DFT results

compound & symmetry & system & method & gadolinium isomer shift δ$_{IS}$ (rel. to source in SmPd$_3$ matrix) [mm/s] & nuclear quadrupole coupling constant of gadolinium [mm/s] & electric field gradient V$_{zz}$ at Gd [×10²¹ V/m²] & Gd quadrupolar asymmetry parameter η$_Q$ \\
\hline
orthorhombic GdFeB$_4$ & No. 55 & Mössbauer signal from 155Gd nuclei & DFT-r2SCAN & 0.48 & -1.64 & -3.73 & 0.05 \\
tetragonal GdPdAuSi$_2$ & No. 119 & Mössbauer signal from 155Gd nuclei & DFT-r2SCAN & 0.63 & 0.35 & 0.80 & 0.05 \\
trigonal Gd$_2$CI$_2$ & No. 164 & Mössbauer signal from 155Gd nuclei & r²SCAN+rVV10 & 0.44 & 0.74 & 1.67 & 0.21 \\
GdCuSnTe3 & Cmcm & 155Gd Mössbauer spectrum & r²SCAN+rVV10 & 0.56 & -2.27 & -5.16 & 0.08 \\